DFT results

| Crystal | Symmetry | Case | Method | Lattice constant a [Å] | Lattice constant b [Å] | Lattice constant c [Å] | Mean distance from the doped site to its 3 nearest neighbours [Å] | Change in volume per atom [%] |
|---|---|---|---|---|---|---|---|---|
| ordered Zr0.5Ti0.5Se2 | P2/m | Bi replacing Se (BiSe) (next to 2 Ti and 1 Zr), under -1.5% of biaxial strain in the (100) plane, 6.25% Bi | PBE+D3(BJ) | 6.086 | 3.559 | 6.171 | 3.004 | 1.904 |